Compound  Symmetry  Case  Theory  Remark  Electron affinity (EA) [eV]  experiment
AlFeP2S6  -  two-dimensional (2D) nanosheet  RPBE  -  4.01  -
rutile GeO2  -  (100) surface plane, 15.6 Å thick  HSE06@PBE  -  6.33  -
beta-GaSe  -  two-dimensional (2D) nanosheet, 2 ML  PBE+D3(BJ)  -  3.97  GaSe (phase not stated): electron affinity 3.35 eV
NaSbSSe  R3m, no. 160  (11-20) surface plane, 6.1 Å thick  GGA-PBE  -  4.00  -
Al6SbP2As3  P31m, no. 157  (10-10) surface plane, 6.0 Å thick  HSE06@PBE  -  4.24  -
PbHgTe2  P3m1, no. 156  two-dimensional (2D) nanosheet, 3 ML  MS2  doubtful  4.91  -
WMoSe4  Pmmn, no. 59  two-dimensional (2D) nanosheet, 3 ML  PBE0@PBE  -  3.31  -
Ga5As4Sb  Imm2, no. 44  (100) surface plane, 8.1 Å thick  GGA-PBE  -  3.89  -